Simulation summary

r²SCAN predicts that Ba1 H3 Sr1 (space group P3m1, #156) has a mass density of 3.77 g/cm^3, an atomization energy per atom of 2.70 eV atom⁻¹ and a DOS at the Fermi level of 0.208 per eV per atom.
r2SCAN+rVV10 gives defect chalcopyrite CdAl2Te4 a mass density of 4.97 g/cm^3, an energy relative to competing phases of -25 meV atom⁻¹ and an atomization energy per atom of 3.24 eV atom⁻¹. As measured, CdAl2Te4 (I-4) has a density of 5.1 g/cm³ (defect chalcopyrite, structure uncertain).
r²SCAN gives H6 Rb1 Y2 (space group I4/mmm, #139) a mass density of 3.45 g/cm^3, an energy relative to competing phases of 102 meV atom⁻¹, an atomization energy per atom of 3.09 eV atom⁻¹ and a DOS at the Fermi level of 0.24 per eV per atom.
r2SCAN+rVV10 predicts that Ge2 O6 Ti1 (space group P312, #149) (no spin) has a mass density of 5.67 g/cm^3 and an atomization energy per atom of 5.58 eV atom⁻¹.
r2SCAN+rVV10 gives AgSbTe2 (space group R-3m) a mass density of 7.22 g/cm^3, an atomization energy per atom of 2.82 eV atom⁻¹ and a DOS at the Fermi level of 0.246 per eV per atom. In the lab, AgSbTe2 (Fm-3m) shows a density of 7.12 g/cm³ (X-ray density).
r2SCAN+D4 predicts that Cl4 Cu1 Sc1 (space group I41/a, #88) has a mass density of 3.43 g/cm^3 and an energy relative to competing phases of 123 meV atom⁻¹.
r²SCAN predicts that C2 Nb1 Y1 (space group P-6m2, #187) has a mass density of 6.30 g/cm^3, an atomization energy per atom of 6.93 eV atom⁻¹ and a DOS at the Fermi level of 0.335 per eV per atom.
r²SCAN predicts that Ba1 C1 N2 (space group Pnnm, #58) has a mass density of 3.80 g/cm^3, an energy relative to competing phases of -436 meV atom⁻¹ and an atomization energy per atom of 5.75 eV atom⁻¹. As measured, Ba1 C1 N2 (orthorhombic, Pn21a or Pnma) has a density of 3.11 g/cm³ (single crystal, X-ray density, X-ray diffraction).
r2SCAN+rVV10 predicts that distorted antiperovskite Ca3AsN has a mass density of 3.30 g/cm^3 and an atomization energy per atom of 4.13 eV atom⁻¹.
r²SCAN predicts that Ca1 P2 Se6 Sn1 (space group Pc, #7) has a mass density of 4.45 g/cm^3 and an atomization energy per atom of 3.40 eV atom⁻¹.
r²SCAN predicts that Ag1 Ba2 Pd3 (space group P63/mmc, #194) has a mass density of 8.61 g/cm^3, an atomization energy per atom of 3.72 eV atom⁻¹ and a DOS at the Fermi level of 0.365 per eV per atom.
r²SCAN gives Bi2 Rb1 S4 Tl1 (space group P2/m, #10) a mass density of 6.18 g/cm^3, an energy relative to competing phases of -1 meV atom⁻¹ and an atomization energy per atom of 3.10 eV atom⁻¹.